Simulation summary

Compound  Space group  lab value  Theory  Result
Mn2SnTiO6  R3, No. 146  -  SevenNet-l3i5 (machine-learned potential)  elastic constant C44 38.08 GPa; Poisson's ratio (Hill average) 0.359; longitudinal speed of sound in a polycrystal 6.492 km/s; transverse speed of sound in a polycrystal 3.045 km/s; elastic Debye temperature 447.1 K
Sn3Se2Te  P-3m1  -  PET-OMat-S (machine-learned potential)  elastic constant C44 39.16 GPa; Poisson's ratio (Hill average) 0.278; longitudinal speed of sound in a polycrystal 3.520 km/s; transverse speed of sound in a polycrystal 1.952 km/s; elastic Debye temperature 209.8 K
Ir2Sb  Fm-3m, No. 225  -  PBEsol  elastic constant C44 63.92 GPa; Drude plasma energy (mean over directions) 6.795 eV; resistivity times mean free path, ρλ (mean over directions) 10.56 10⁻¹⁶ Ω m²; Poisson's ratio (Hill average) 0.359; longitudinal speed of sound in a polycrystal 4.492 km/s; transverse speed of sound in a polycrystal 2.108 km/s
fcc Pd  -  C44 = 71.73 GPa (fcc, single crystal, 300 K, adiabatic)  PBE  elastic constant C44 63.81 GPa